First-principles data

We ran GGA-PBE on B4 MgSe ((0001)-plane biaxial strain: +2%) and found that its orientationally averaged effective hole mass (harmonic average) is 0.476 mₑ, its energy difference ΔE with respect to the unstrained lattice is 5.156 meV/atom and its mean in-plane stress σ$_{∥}$ (positive = tensile) is 1.342 GPa.

We ran TASK on MgNaAs (P4/nmm, no. 129) ((001)-plane biaxial strain: -1%) and found that its orientationally averaged effective hole mass (harmonic average) is 0.506 mₑ.

When Al2AsSb (P-4m2) is calculated with r²SCAN, the orientationally averaged effective hole mass (harmonic average) is 0.224 mₑ.

When cubic perovskite CdCsF3 (Pm-3m, No. 221) (-1% biaxial strain in the (001) plane) is calculated with GGA-PBEsol (remark: doubtful), the orientationally averaged effective hole mass (harmonic average) is 0.927 mₑ.

When AlInO$_{3}$ (R3m, no. 160) is calculated with PW91 (remark: doubtful), the orientationally averaged effective hole mass (harmonic average) is 1.532 mₑ.

We ran MS2 on cubic CdF$_{2}$ ((001)-plane biaxial strain: +0.8%) (remark: doubtful) and found that its orientationally averaged effective hole mass (harmonic average) is 2.764 mₑ.

When cubic CeO$_{2}$ ((001)-plane biaxial strain: +0.75%) is calculated with r²SCAN (remark: doubtful), the orientationally averaged effective hole mass (harmonic average) is 1.423 mₑ.

We ran GGA-PBE on CaCN$_{2}$ (R-3m, no. 166) ((0001)-plane biaxial strain: +1.6%) and found that its orientationally averaged effective hole mass (harmonic average) is 0.884 mₑ, its energy difference ΔE with respect to the unstrained lattice is 2.432 meV/atom and its mean in-plane stress σ$_{∥}$ (positive = tensile) is 1.611 GPa.

We ran GGA-PBEsol on α-AlF$_{3}$ (R-3c, no. 167) (in the unit cell of GaF$_{3}$) (remark: doubtful) and found that its orientationally averaged effective hole mass (harmonic average) is 3.055 mₑ.

When K2Te (Fm-3m) is calculated with r²SCAN (remark: doubtful), the orientationally averaged effective hole mass (harmonic average) is 2.666 mₑ.

When ZrO$_{2}$ (P4$_{2}$/nmc, no. 137) (+3% [110] uniaxial strain) is calculated with GGA-PBE, the orientationally averaged effective hole mass (harmonic average) is 1.412 mₑ, the energy difference ΔE with respect to the unstrained lattice is 12.05 meV/atom and the applied uniaxial stress (σ > 0 for tension) is 11.41 GPa.

We ran r²SCAN on In2AlP3 (I-4m2) and found that its orientationally averaged effective hole mass (harmonic average) is 0.243 mₑ.

When Cd2SSe (P-4m2) (-0.8% biaxial strain in the (001) plane) is calculated with GGA-PBE, the orientationally averaged effective hole mass (harmonic average) is 0.207 mₑ, the energy difference ΔE with respect to the unstrained lattice is 0.574 meV/atom and the mean in-plane stress σ$_{∥}$ (positive = tensile) is -0.369 GPa.

When HgZn$_{2}$SeTe$_{2}$ (I-4m2, no. 119) is calculated with GGA-PBEsol (remark: doubtful: the gap is so narrow that the bands may be inverted), the orientationally averaged effective hole mass (harmonic average) is 0.064 mₑ.

When B$_{3}$N$_{2}$P (I-4m2, no. 119) is calculated with GFN1-xTB (tight binding) (remark: doubtful), the orientationally averaged effective hole mass (harmonic average) is 0.466 mₑ.

When MgO ((111)-plane biaxial strain: -3.6%) is calculated with LAK, the orientationally averaged effective hole mass (harmonic average) is 0.918 mₑ, the energy difference ΔE with respect to the unstrained lattice is 36.14 meV/atom and the mean in-plane stress σ$_{∥}$ (positive = tensile) is -18.05 GPa.